Calculated properties

| crystal | case | method | result |
|---|---|---|---|
| the gas-phase protolysis Ir(EtCp)(CO)2 + HI → IrI(CO)2 + EtCpH | EtCpH: 1-ethylcyclopentadiene | ωB97X-D3(BJ) | r_Ir–I (new bond in product 1) 2.52 Å; Mayer bond index for the Ir-I bond formed in the first product 1.04; first product's Hirshfeld charge on iridium 0.05 e; new H–C bond length in the second product 1.11 Å; H-C Mayer BO (bond formed, product 2) 0.92 |
| gas-phase formation of IrI(CO)3 and AlClI2 from IrCl(CO)3 and AlI3 via ligand exchange | - | ωB97X-D3(BJ) | r_Ir–I (new bond in product 1) 2.62 Å; Mayer bond index for the Ir-I bond formed in the first product 0.75; first product's Hirshfeld charge on iridium -0.04 e |